| Compound | Method | Remark | Binding strength at the deepest site, measured from the isolated atom (positive if bound) [eV] | Energy at the top of the pass-through barrier, relative to the atom far from the sheet [eV] |
|---|---|---|---|---|
| one Li atom on free-standing intact monolayer h-BN under 2% biaxial tension | HSE06+rVV10 on r2SCAN+rVV10 geometries | the same calculation in r2SCAN+rVV10 missed its lab check | 0.14 | 5.91 |